DFT results

compound	symmetry	case	method	remark	result
NbZr$_{4}$N$_{5}$	C2/m	O$_\text{N}$ (next to 6 Zr), 10% O substitution	DFT (PBE)	doubtful: the cells may differ in a second way, such as a distortion that only some of them made, so their differences needn't come from the stated change	mean density of states in a window of roughly ±0.4 eV centred on E$_{F}$ 0.338 states/eV per atom
Zr$_{4}$HfN$_{5}$	R$\bar{3}$m	Sn$_\text{Zr}$ (site 1 of 2), 8.33% Sn substitution	r2SCAN meta-GGA	-	mean density of states in a window of roughly ±0.4 eV centred on E$_{F}$ 0.301 states/eV per atom
lanthanum monosulfide	I4/mmm	-	r²SCAN+D3(BJ)-ATM	-	mean density of states in a window of roughly ±0.4 eV centred on E$_{F}$ 0.497 states/eV per atom; highest Γ-point phonon frequency of the simulation cell 264.1 cm⁻¹
WMoAl10	P312	-	DFT (PBEsol)	-	mean density of states in a window of roughly ±0.4 eV centred on E$_{F}$ 0.199 states/eV per atom
SnGe	I$\bar{4}$m2	As$_\text{Ge}$, biaxial ε$_{∥}$ = +1.5% on (001), 12.5% As	DFT (PBEsol)	-	mean density of states in a window of roughly ±0.4 eV centred on E$_{F}$ 0.176 states/eV per atom
PtTe	R$\bar{3}$m	O$_\text{i}^{×}$, 28-site supercell	SCAN	-	mean density of states in a window of roughly ±0.4 eV centred on E$_{F}$ 0.405 states/eV per atom
Nb$_{3}$Hf$_{3}$C$_{5}$	Cm	-	PW91	-	mean density of states in a window of roughly ±0.4 eV centred on E$_{F}$ 0.297 states/eV per atom
Al$_{12}$CuRu	Amm2	Cd$_\text{Al}$ (next to 9 Al and 2 Ru), sublattice concentration 1/48	DFT (PBE)	-	mean density of states in a window of roughly ±0.4 eV centred on E$_{F}$ 0.400 states/eV per atom
tetragonal CsO2	I4/mmm	-	DFT (PBEsol)	doubtful	mean density of states in a window of roughly ±0.4 eV centred on E$_{F}$ 1.282 states/eV per atom
VNbTaN$_{3}$	Amm2	C$_\text{N}$ (next to 2 Ta and 4 V), 16.7% C substitution	r2SCAN meta-GGA	doubtful	mean density of states in a window of roughly ±0.4 eV centred on E$_{F}$ 0.312 states/eV per atom
SnGe$_{3}$	P3m1	V$_\text{Sn}^{×}$, 36-site supercell	DFT (PBE)	-	mean density of states in a window of roughly ±0.4 eV centred on E$_{F}$ 0.200 states/eV per atom
HfWO4	Cmmm	Nb substituting for W, 1 in 4	DFT (PBEsol)	doubtful	mean density of states in a window of roughly ±0.4 eV centred on E$_{F}$ 0.545 states/eV per atom